{"compound": "Pb4I3Br5", "space_group": "P3m1", "method": "r²SCAN+rVV10", "⟨q_Bader⟩(Pb) [e]": 1.12, "⟨q_Bader⟩(I) [e]": -0.48, "⟨q_Bader⟩(Br) [e]": -0.60}
{"compound": "Ca2Pd3AuSn4", "space_group": "P-4m2", "method": "r2SCAN", "reflectivity (450 nm) [%]": 42, "reflectivity (550 nm) [%]": 62, "reflectivity (633 nm) [%]": 70, "reflectivity (650 nm) [%]": 71}
{"compound": "LaNbAsO", "space_group": "P4/nmm, no. 129", "method": "r2SCAN", "⟨V_Bader⟩(La) [Å^3]": 19.6, "⟨V_Bader⟩(Nb) [Å^3]": 17.8, "⟨V_Bader⟩(As) [Å^3]": 27.9, "⟨V_Bader⟩(O) [Å^3]": 13.2}
{"compound": "strontium gallate", "space_group": "P2₁/c, no. 14", "method": "r2SCAN", "electron effective mass m* [m₀]": 0.38}
{"compound": "FeIrAs₄", "space_group": "P2/m, no. 10", "method": "r2SCAN", "worst-axis resistivity scaling figure of merit ρ_0 × λ [×10⁻¹⁶ Ω m²]": 248}
{"compound": "Cs₂PaBr₆", "space_group": "Fm-3m, no. 225", "method": "r²SCAN+rVV10", "Pa-projected spin moment magnitude from a calculation with spin-orbit coupling [μB]": 0.89, "net spin magnetisation including spin-orbit coupling [μB per formula unit]": 0.94}
{"compound": "Sc₂RuGaC", "space_group": "P4/mmm, no. 123", "method": "r2SCAN", "shear elastic modulus [GPa]": 76.4, "Young's modulus (Y) [GPa]": 194, "Poisson's ratio (μ)": 0.27, "calculated density [g/cm^3]": 5.72, "bulk modulus (K) [GPa]": 134, "universal anisotropy index (5G_V/G_R + K_V/K_R − 6)": 1.1}
{"compound": "Ba₄Os₆O₁₈Cl", "space_group": "I23, no. 197", "method": "r2SCAN", "electric field gradient (EFG) V_zz at barium nuclei [×10²¹ V/m²]": 10.6, "EFG asymmetry parameter η at the Ba site": 0.00, "Ba quadrupolar coupling constant C_Q (absolute value) [MHz]": 60.7, "highest pure quadrupole resonance frequency of barium [MHz]": 30.4, "electric field gradient (EFG) V_zz at chlorine nuclei [×10²¹ V/m²]": 0.00}